Calculated properties

[r²SCAN] C₆HfTi₅ [C2/m]: G-modulus = 188 GPa, modulus of elasticity = 454 GPa, ν = 0.21, density ρ = 6.42 g cm⁻³, bulk modulus (K) = 257 GPa, universal anisotropy index A^U = 0.00
[r²SCAN] TiAuAl2 [P4/mmm]: G-modulus = 75.6 GPa, modulus of elasticity = 192 GPa, ν = 0.27, density ρ = 7.89 g cm⁻³, bulk modulus (K) = 137 GPa, universal anisotropy index A^U = 0.08
[r2SCAN+U] Sr6ScCr(BO3)6 [R-3]: G-modulus = 53.0 GPa, modulus of elasticity = 134 GPa, ν = 0.27, density ρ = 4.25 g cm⁻³, bulk modulus (K) = 95.1 GPa, universal anisotropy index A^U = 0.30
[r²SCAN] GaHf₂Pt₂Sb [I4̄2d]: G-modulus = 67.4 GPa, modulus of elasticity = 176 GPa, ν = 0.31, density ρ = 12.7 g cm⁻³, bulk modulus (K) = 153 GPa, universal anisotropy index A^U = 0.22
[r²SCAN] BCrNO [Pmc2₁]: G-modulus = 104 GPa, modulus of elasticity = 264 GPa, ν = 0.27, density ρ = 4.62 g cm⁻³, bulk modulus (K) = 179 GPa, universal anisotropy index A^U = 2.3
[r²SCAN] Mn₄N₃ [I4/mmm]: G-modulus = 101 GPa, modulus of elasticity = 244 GPa, ν = 0.21, density ρ = 6.14 g cm⁻³, bulk modulus (K) = 140 GPa, universal anisotropy index A^U = 0.06
[r²SCAN] Cu₃O₁₂Pt₄Y [Im3̄]: G-modulus = 51.5 GPa, modulus of elasticity = 144 GPa, ν = 0.39, density ρ = 9.69 g cm⁻³, bulk modulus (K) = 225 GPa, universal anisotropy index A^U = 0.19
[r²SCAN] Ge₂InY₂ [P4/mbm]: G-modulus = 35.6 GPa, modulus of elasticity = 92.1 GPa, ν = 0.29, density ρ = 6.38 g cm⁻³, bulk modulus (K) = 73.8 GPa, universal anisotropy index A^U = 0.65